Computed values

Task: estimate the r2SCAN result for Bi2O2(SO3) (P1).
Answer: bulk modulus B 49 GPa

Task: estimate the r2SCAN result for BaSmCuS3 (Cmcm).
Answer: bulk modulus B 56 GPa

Task: estimate the r2SCAN result for ordered Rh2ZnSn0.5Ge0.5 (P4/mmm).
Answer: bulk modulus B 199 GPa

Task: estimate the r2SCAN result for Zr2Mn5B4 (Fmmm).
Answer: bulk modulus B 163 GPa

Task: estimate the r²SCAN+U result for AgNi(O2)2 (P-1).
Answer: bulk modulus B 130 GPa

Q: What does r2SCAN give for TaPd5Ag2 (I4/mmm)?
A: The bulk modulus B is 165 GPa.

Q: What does r2SCAN give for Cu3CrTe3S (R3m)?
A: The bulk modulus B is 34 GPa.

Task: estimate the r²SCAN+rVV10 result for La5BiAs4 (R-3m).
Answer: bulk modulus B 67 GPa

Task: estimate the r2SCAN result for Cu2NiAl (P4/mmm).
Answer: bulk modulus B 169 GPa

Task: estimate the r2SCAN result for Y3PSe2 (Immm).
Answer: bulk modulus B 84 GPa

Q: What does r2SCAN give for Sc3GeN (Cmcm)?
A: The bulk modulus B is 115 GPa.

Task: estimate the r2SCAN result for Hf3Ta3N (Fd-3m).
Answer: bulk modulus B 173 GPa

Task: estimate the r2SCAN result for Ba2Zn3AlGe4 (P-4m2).
Answer: bulk modulus B 61 GPa

Q: What does r2SCAN give for Sc6Co5Pt (Cmmm)?
A: The bulk modulus B is 108 GPa.

Q: What does r2SCAN give for BiO2 (Pnna)?
A: The bulk modulus B is 88 GPa.

Task: estimate the r2SCAN result for LaZrNi4Ga2 (P-6m2).
Answer: bulk modulus B 116 GPa